zincblende AlP (F-43m), point defect Co_{Al} / DD-RSH-CAM (remark: this charge state isn't settled) / d_min(Co–P), q = +1: 2.40 angstrom / Co dopant offset from the lattice site at q = +1: 0.01 angstrom / d_min(Co–P), q = 0: 2.39 angstrom / Co dopant offset from the lattice site at q = 0: 0.01 angstrom / d_min(Co–P), q = -1: 2.40 angstrom / Co dopant offset from the lattice site at q = -1: 0.00 angstrom